formula & case & theory & remark & result \\
\hline
adsorbate-free (111) surface of CoSi2 with Si/Co/Si as its top three atomic layers & C atom (bonded to 3 H and N; one of 3 alike) of intact adsorbed NMe3, coverage 0.91 per nm² & RPBE ΔSCF on r²SCAN+rVV10 geometries & not checked against measurements & core-level C 1s binding-energy shift (relative to C bonded to 3 H and N in gaseous NMe3, after adding the adsorbate-free surface's work function) -0.34 eV \\
clean (111) surface of copper & tricarbonyl(2,3-dimethylbutadiene)ruthenium adsorbed on a full inhibitor layer of ethanol (bound by EtOH → C2H5O* + ½ H2; 4.7 per nm²), less one molecule per cell,, 1.48 nm² cell & optB88-vdW//r²SCAN+rVV10 & not checked against measurements & molecular ΔE_ads (negative for binding) -0.83 eV \\